First-principles data

Q: What does r2SCAN with HSE06 band edges give for a Sc3Si5 contact to BeTe(001) (remark: this method failed a lab check: a barrier's change between two contacts on one III–V crystal; this method failed a lab check: a barrier's change between two nitrides or other such compounds on Si or Ge)?
A: The electron Schottky barrier is 2.03 eV and the hole Schottky barrier is 0.38 eV.

Task: estimate the r2SCAN+rVV10 with HSE06 band edges result for the fcc Th(100)/tetragonal SrMoO4(001) interface (remark: this method failed a lab check: a barrier's change between two metals on one substrate).
Answer: electron Schottky barrier 0.52 eV and hole Schottky barrier 4.67 eV

Task: estimate the r2SCAN+rVV10 with HSE06 band edges result for Pm-3m ScRh3(100) on R-3m RbTmS2(10-11) (remark: this method failed a lab check: a barrier's change between two metals on one substrate; 4f levels left out).
Answer: electron Schottky barrier 1.36 eV and hole Schottky barrier 1.82 eV

Q: What does r2SCAN+rVV10 give for hexagonal CdS(11-20) covered by orthorhombic CaH2(100)?
A: The W_sep is 0.78 J m⁻², the minimum atom–atom distance between film and substrate is 1.84 Å and the interface dipole (ID) is -0.82 eV.

Q: What does r2SCAN+rVV10 give for hexagonal CdS(11-20) covered by scheelite CaWO4(112)?
A: The W_sep is 0.66 J m⁻², the minimum atom–atom distance between film and substrate is 2.28 Å and the interface dipole (ID) is 0.02 eV.

Task: estimate the r2SCAN+rVV10 with HSE06 band edges result for the cubic RuAl(110)/hexagonal BaAgSb(11-20) interface (remark: this method failed a lab check: a barrier's change between two metals on one substrate).
Answer: electron Schottky barrier 0.33 eV and hole Schottky barrier 0.03 eV

Q: What does DFT (r2SCAN) give for ScGa on AlGaAs2(110)?
A: The interfacial energy γ is 0.01 J m⁻².

Task: estimate the DFT (r2SCAN) result for Ti5Si3(0001)//Si0.5Ge0.5(111) interface, In on Ge/Si site (areal density 1.88 × 10¹⁴ cm⁻²) (remark: another sort of site lies lower; the contact is strongly strained; an idealized interface; this method failed its lab check).
Answer: substitutional impurity energy on the germanium site in the bulk region of Si0.5Ge0.5, referenced to the principal interface site 1.50 eV, substitutional impurity energy on the silicon site in the bulk region of Si0.5Ge0.5, referenced to the principal interface site 1.42 eV, ΔE (replacing Si in Si0.5Ge0.5 atomic layer 6, with respect to the main interface site) 1.34 eV, energy relative to the main interface site (Ge site, third atomic layer of Si0.5Ge0.5) 0.78 eV, solute energy relative to the main interface site (substituted for Si, second atomic layer on the Si0.5Ge0.5 side) 0.00 eV and solute energy relative to the main interface site (substituted for Ge, second atomic layer on the Si0.5Ge0.5 side) 0.35 eV

Task: estimate the r2SCAN+rVV10 with HSE06 band edges result for rhombohedral MnTiO3(0001) grown on hexagonal BaAgP(0001).
Answer: VBO (film − the substrate) -2.73 eV and CBO (film − the substrate) -0.10 eV

Q: What does r2SCAN+rVV10 with HSE06 band edges give for the hexagonal TaSi2(10-10)/cubic Cu3TaSe4(110) interface (remark: this method failed a lab check: a barrier's change between two metals on one substrate)?
A: The electron Schottky barrier is 1.21 eV and the hole Schottky barrier is 1.19 eV.

Q: What does DFT (r2SCAN) give for Rh2Si on Si(110), with segregated Cl?
A: The interfacial energy γ is -0.07 J m⁻².

Task: estimate the HSE06 + SOC result for the interface of MgS with Al0.75Ga0.25As0.9375Sb0.0625, strained to Ge (110) (remark: this method failed a lab check: barrier for electrons).
Answer: CBO (second layer − the first layer) -0.177 eV

Task: estimate the r2SCAN+rVV10 result for trigonal Si3N4(10-10) covered by hexagonal Ti2AlC(0001).
Answer: minimum atom–atom distance between film and substrate 2.06 Å and interface dipole (ID) -1.13 eV

Task: estimate the r2SCAN+rVV10 with HSE06 band edges result for Pb(001) on top of LaPO4(010).
Answer: electron Schottky barrier 3.29 eV

Q: What does HSE06 + SOC give for AlAs0.5P0.5/GaAs0.8125P0.1875 on GaAs(110)?
A: The CBO (second layer − the first layer) is 0.127 eV, the VBO (first layer − the second layer) is -0.693 eV, the theoretical energy gap of the first layer is 1.999 eV and the theoretical energy gap of the second layer is 1.433 eV.

Q: What does dielectric-dependent PBE0 give for a film of a-Ta0.6P0.4O2.5 on Si (remark: a learned potential made the glass; this method failed its lab check)?
A: The theoretical band gap of the dielectric is 6.305 eV.